First-principles data

[HSE06] monoclinic HfO2 in P21/c, S on O's site next to W on Hf's site (remark: S_O–W_Hf(+8) may not be converged; the host may rearrange around S_O–W_Hf(+8); a level of S_O–W_Hf may be missing): metastable trap level E_t − E_v (8+/7+) = 1.28 eV, metastable trap depth E_c − E_t (8+/7+) = 4.41 eV